| Formula | Theory | Remark | Result |
|---|---|---|---|
| in-plane Te divacancy in free-standing monolayer 2H-MoTe2 | rev-vdW-DF2 | - | ground-state charge for electron chemical potential at midgap 0.00 e |
| P_S point defect in suspended monolayer 1T-PtS2 | dielectric-dependent range-separated hybrid r²SCAN | - | ground-state charge for electron chemical potential at midgap 0.00 e; highest thermodynamically stable charge state 1 e; smallest stable q (signed) -1 e |
| Nb_Pt point defect in suspended monolayer 1T-PtSe2 | hybrid DFT (HSE06) | a charge is only barely stable | ground-state charge for electron chemical potential at midgap 0.00 e; highest thermodynamically stable charge state 1 e; smallest stable q (signed) -1 e |
| Co_S in free-standing monolayer 2H-MoS2 | rev-vdW-DF2 | - | ground-state charge for electron chemical potential at midgap 0.00 e |
| substitutional Zn on the Ga site in freestanding GaTe monolayer | rev-vdW-DF2 | - | ground-state charge for electron chemical potential at midgap -1 e |
| an adatom of P on free-standing monolayer h-BN | rev-vdW-DF2 | - | ground-state charge for electron chemical potential at midgap 0.00 e |
| NO on Se's site in free-standing monolayer 2H-WSe2 | hybrid DFT (HSE06) | a charge is only barely stable | ground-state charge for electron chemical potential at midgap 0.00 e; highest thermodynamically stable charge state 1 e; smallest stable q (signed) -1 e |
| O on an outer site of N in free-standing monolayer MoSi2N4 | dielectric-dependent range-separated hybrid r²SCAN | - | ground-state charge for electron chemical potential at midgap 1 e; highest thermodynamically stable charge state 1 e; smallest stable q (signed) 0.00 e |
| 1T-SnS2 (monolayer, free-standing), defect: K adatom | r²SCAN+rVV10 | - | ground-state charge for electron chemical potential at midgap 1 e |
| Pd_W in free-standing monolayer 2H-WS2 | rev-vdW-DF2 | - | ground-state charge for electron chemical potential at midgap 0.00 e |
| As_P in single-layer phosphorene without substrate | hybrid DFT (HSE06) | - | ground-state charge for electron chemical potential at midgap 0.00 e; exclusively stable charge state 0.00 e |
| freestanding GaS monolayer with one S atom replaced by O2 | r²SCAN+rVV10 | - | ground-state charge for electron chemical potential at midgap 0.00 e |